First-principles data

gas-phase dissociative electron attachment e⁻ + InMe2Et → InMe2⁻ + C2H5 by PBE0-D3(BJ)//ωB97X-D3(BJ) (remark: not checked against measurements) -> thermochemical reaction threshold ΔE(0 K) 1.19 eV
gas-phase dissociative ionization e⁻ + ZrF(NMe2)2 → ZrF(NMe2)⁺ + NMe2 + 2 e⁻ by PBE0-D3(BJ)//ωB97X-D3(BJ) (remark: not checked against measurements) -> thermochemical reaction threshold ΔE(0 K) 10.02 eV
the gas-phase dissociative ionization e⁻ + Ti(SH)4 → Ti(SH)3⁺ + SH + 2 e⁻ by PBE0-D3(BJ)//ωB97X-D3(BJ) (remark: not checked against measurements) -> thermochemical reaction threshold ΔE(0 K) 10.83 eV
the gas-phase ion-pair formation e⁻ + MoCl(OEt) → MoCl⁻ + OEt⁺ (rearranged) + e⁻ by r²SCAN-D4//ωB97X-D3(BJ) (remark: not checked against measurements; a ground state's spin is unsure) -> thermochemical reaction threshold ΔE(0 K) 8.72 eV
gas-phase dissociative electron attachment e⁻ + Ir(EtCp)(cod) → Ir(EtCp)⁻ + cod, cod: 1,5-cyclooctadiene by B2GP-PLYP-D3(BJ)//ωB97X-D3(BJ) (remark: not checked against measurements) -> thermochemical reaction threshold ΔE(0 K) 4.59 eV
gas-phase dissociative ionization e⁻ + GaH3(OMe2) → GaH2(OMe2) + H⁺ + 2 e⁻ by r²SCAN-D4//ωB97X-D3(BJ) (remark: not checked against measurements) -> thermochemical reaction threshold ΔE(0 K) 17.02 eV
TeI2 + I⁻ channel of DEA to gaseous TeI3 by r²SCAN-D4//ωB97X-D3(BJ) (remark: not checked against measurements) -> thermochemical reaction threshold ΔE(0 K) -2.09 eV
gas-phase dissociative electron attachment e⁻ + WO2Me2 → W(O)Me2 + O⁻ by CCSD(T)//ωB97X-D3(BJ) (remark: not checked against measurements; some of this molecule's thresholds have a large triples correction; a ground state's spin is unsure) -> thermochemical reaction threshold ΔE(0 K) 6.36 eV
gas-phase dissociative electron attachment e⁻ + BMe3(NH3) → BMe2(NH3)⁻ (as loosely held pieces) + CH3 by CCSD(T)//ωB97X-D3(BJ) (remark: not checked against measurements) -> thermochemical reaction threshold ΔE(0 K) 4.53 eV
gas-phase dissociative ionization e⁻ + Ga(C5Me5)Me → GaMe + C5Me5⁺ + 2 e⁻ by B2GP-PLYP-D3(BJ)//ωB97X-D3(BJ) (remark: not checked against measurements) -> thermochemical reaction threshold ΔE(0 K) 7.95 eV
gas-phase dissociative electron attachment e⁻ + ZnCl(OiPr) → Zn(OiPr)⁻ + Cl by CCSD(T)//ωB97X-D3(BJ) (remark: not checked against measurements) -> thermochemical reaction threshold ΔE(0 K) 2.81 eV
gas-phase dissociative ionization e⁻ + MoCl5(NHMe) → MoCl4(NHMe) + Cl⁺ + 2 e⁻ by B2GP-PLYP-D3(BJ)//ωB97X-D3(BJ) (remark: not checked against measurements) -> thermochemical reaction threshold ΔE(0 K) 14.55 eV
the gas-phase dissociative ionization e⁻ + SiH2ClBr → SiH2Cl⁺ + Br + 2 e⁻ by CCSD(T)//ωB97X-D3(BJ) (remark: not checked against measurements) -> thermochemical reaction threshold ΔE(0 K) 11.81 eV
the gas-phase dissociative ionization e⁻ + SnH(vinyl) → Sn(vinyl) + H⁺ + 2 e⁻ by r²SCAN-D4//ωB97X-D3(BJ) (remark: not checked against measurements) -> thermochemical reaction threshold ΔE(0 K) 16.16 eV
gas-phase dissociative ionization e⁻ + Et2O → CH3CH2OCH2⁺ + CH3 + 2 e⁻, parent molecule: diethyl ether by B2GP-PLYP-D3(BJ)//ωB97X-D3(BJ) (remark: this method's mean absolute error is over its lab check's limit) -> thermochemical reaction threshold ΔE(0 K) 10.31 eV
gas-phase ion-pair formation e⁻ + SiH3(NEtMe) → SiH2(NEtMe)⁺ + H⁻ + e⁻ by CCSD(T)//ωB97X-D3(BJ) (remark: not checked against measurements) -> thermochemical reaction threshold ΔE(0 K) 9.23 eV
Br⁻ + AsOBr⁺ ion-pair channel of gas-phase AsOBr2 under electron impact by ωB97M-V//ωB97X-D3(BJ) (remark: not checked against measurements) -> thermochemical reaction threshold ΔE(0 K) 7.90 eV
SeCl + H⁺ + 2e⁻ channel in the electron ionization of gas-phase SeHCl by ωB97M-V//ωB97X-D3(BJ) (remark: not checked against measurements) -> thermochemical reaction threshold ΔE(0 K) 16.42 eV
gas-phase dissociative attachment of an electron to [AlBr3]2 (ionic fragment: AlBr3⁻, neutral fragment: AlBr3) by CCSD(T)//ωB97X-D3(BJ) (remark: not checked against measurements) -> thermochemical reaction threshold ΔE(0 K) -0.35 eV
dissociative attachment process e + GeOI → I + GeO⁻ in the gas phase by PBE0-D3(BJ)//ωB97X-D3(BJ) (remark: not checked against measurements) -> thermochemical reaction threshold ΔE(0 K) 0.23 eV
the gas-phase dissociative ionization e⁻ + InMe2I → InMe2⁺ + I + 2 e⁻ by PBE0-D3(BJ)//ωB97X-D3(BJ) (remark: not checked against measurements) -> thermochemical reaction threshold ΔE(0 K) 9.00 eV
gas-phase dissociative electron attachment e⁻ + Rh(acac) → Rh + acac⁻, acac: acetylacetonato by r²SCAN-D4//ωB97X-D3(BJ) (remark: not checked against measurements; a ground state's spin is unsure; an atom's spin-orbit lowering may be too small) -> thermochemical reaction threshold ΔE(0 K) 0.69 eV
ZnH + H⁺ + 2e⁻ channel in the electron ionization of gas-phase ZnH2 by CCSD(T)//ωB97X-D3(BJ) (remark: not checked against measurements) -> thermochemical reaction threshold ΔE(0 K) 16.98 eV
gas-phase dissociative ionization e⁻ + GaMe(NMe2) → GaMe⁺ + NMe2 + 2 e⁻ by PBE0-D3(BJ)//ωB97X-D3(BJ) (remark: not checked against measurements) -> thermochemical reaction threshold ΔE(0 K) 9.26 eV